Calculated properties

According to TASK, interstitial H near the interface of Si2N2O on Si(001) (0.4 Å into the amorphous Si2N2O from interface 2, bonded to 1 N at charge +1, bonded to 1 N at charge -1) (remark: one site in one model; the H stays a proton, with its electrons on the stack's own atoms; the same calculation in HSE06 missed its lab check) has an effective U for charge state 0 of -0.87 eV.
According to r2SCAN, Cr on Al's site in zinc-blende AlP in F-43m (charge +1, 2 unpaired electrons) has a d(Cr–P) for the 4 closest P atoms of 2.32 angstrom and a Cr–P bond-stretching force constant (4 nearest P neighbours) of 7.3 eV/Å².
At the HSE06-D3(BJ) on r²SCAN+rVV10 geometries level, a parallel bilayer of GaSe in AbbA BccB stacking (at +4% biaxial strain, sites lettered from the bottom, anions in capitals) (remark: not checked against measurements) shows a potential step (top vacuum minus bottom vacuum) of -6.8 mV.
According to PBEsol, polar orthorhombic (Pca21) Hf₀.₂₅Zr₀.₇₅O₂ with Al on 6.25% of the cation sites and compensating vacancies on 1.56% of the O sites (fully relaxed (zero stress), one Zr₂₃Hf₇Al₂O₆₃ SQS realization, single ferroelectric domain, Voigt axes 1 ∥ long lattice vector and 3 ∥ P counted from fluorite) (remark: not checked against measurements) has a piezoelectric strain constant d31 of -4.5 pm/V, a piezoelectric strain constant d32 of -3.3 pm/V, a piezoelectric strain constant d15 of -6.9 pm/V and a piezoelectric strain constant d24 of 17.2 pm/V.
According to r2SCAN, S substituting for N complexed with Be substituting for Ga in wurtzite GaN (charge state 0, Cs symmetry) has an interatomic distance d_Be–N from the defect Be, averaged over 3 adjacent N atoms of 1.756 angstrom and a net integrated spin magnetization of 0 μ_B.
According to r2SCAN, a Ga atom (bonded to 5 O at 1.88 to 1.97 Å) in amorphous gallium zinc oxide with an atomic Ga:Zn ratio of 1:1 (melt-quench model no. 8, without defects) (remark: such values missed their lab check; a learned potential made the glass) has a ⁷¹Ga quadrupolar coupling constant C_Q of 14.1 MHz and an asymmetry parameter of the nuclear quadrupole interaction of 0.37.
At the HSE06 level, a F interstitial complexed with Ba substituting for Hf in m-HfO₂ (charge 0, spin 1/2, about C1 symmetry, nucleus: Hf with 7 O at 2.05 to 2.26 Å, 2.23 Å from the atom with the most spin) (remark: a lower, rearranged state exists; the isotropic part lacks core polarization) shows a smallest-magnitude principal value of the ¹⁷⁷Hf hyperfine tensor of -12.0 MHz, an intermediate-magnitude principal value of the ¹⁷⁷Hf hyperfine tensor of -12.7 MHz and a hafnium-177 hyperfine interaction tensor eigenvalue farthest from zero of -13.7 MHz.
At the r2SCAN level, an H atom (neighbours Ga at 1.58 Å (which has 3 O), Zn at 1.76 Å (3 O); nearest O at 2.44 and 2.60 Å) at an O vacancy holding one H (charge 0; as H on metal; the missing O was bonded to 2 Ga and 1 Zn; nearest metals Ga at 1.8 Å, Ga at 1.8 Å, Zn at 1.9 Å, Zn at 3.3 Å and Zn at 3.4 Å) in amorphous gallium zinc oxide with an atomic Ga:Zn ratio of 1:5 (remark: not checked against measurements; a learned potential made the glass; it may ionize in a larger cell; this form is never the stable one in HSE06) shows an A_iso(¹H) of 106 MHz, a ¹H hyperfine coupling tensor principal component (smallest in magnitude) of 101 MHz, a principal hyperfine parameter Aii of ¹H (second largest in magnitude) of 102 MHz and a largest-magnitude eigenvalue of the ¹H hyperfine matrix of 114 MHz.
At the TASK level, an O vacancy with added S near the interface of amorphous HfO2 on amorphous In2O3 (2.4 Å into the amorphous In2O3 from interface 1) (remark: one site in one model; the glass itself may hold the carrier; includes a wider rearrangement of the stack; its depth differs with its charge; the same calculation in HSE06 missed its lab check) shows an E(+4/0) − EV, with EV of amorphous In₂O₃ of 1.44 eV.
At the transition-state theory on rev-vdW-DF2//r²SCAN+rVV10 level, the reaction Si2H6(g) + Cl* → SiH3* + SiH3Cl(g) (exchange with a surface group; the two bonds swap partners) at a surface Sn atom next to Ge on chlorine-passivated germanium (001) surface with 2×1 periodicity (2.56 nm² supercell) (remark: not checked against measurements) shows a log10 of the gas-surface reaction rate in s⁻¹ per free site at a reactant gas pressure of 1 Torr and 300 °C of -12.3, a log10 of the gas-surface reaction rate in s⁻¹ per free site at a reactant gas pressure of 1 Torr and 400 °C of -10.2, a log10 of the gas-surface reaction rate in s⁻¹ per free site at a reactant gas pressure of 1 Torr and 500 °C of -8.7, a log10[k(300 °C)/s⁻¹], starting from the adsorbed state of -2.9, a log10[k(400 °C)/s⁻¹], starting from the adsorbed state of -0.6 and a log10[k(500 °C)/s⁻¹], starting from the adsorbed state of 1.1.
According to rev-vdW-DF2//r²SCAN+rVV10, the reaction O-H* + GeCl4 + H2O → O-GeCl3* + HCl + H2O (first ligand exchange) on α-cristobalite SiO₂(101) surface with 4.9 single silanol groups/nm² (cell area 1.63 nm²) (remark: r2SCAN+rVV10 missed its lab check on barriers; a higher saddle may lie on the way; a lower path may exist) has an Ea (from the adsorbed state) of 0.67 eV, a transition-state energy relative to the separated reactants of -0.48 eV, a ΔE‡_rev (from an intermediate) of 0.32 eV and an effective activation barrier E_eff (maximum height of any state above any preceding state, desorption included) of 1.30 eV.
According to rev-vdW-DF2, a bilayer of boron phosphide on WSSe (S-W-Se from the bottom) in AbA Ac stacking (site order bottom to top, uppercase = anion, coherently strained layers) (remark: not checked against measurements) has a potential step (top vacuum minus bottom vacuum) of 796.6 mV.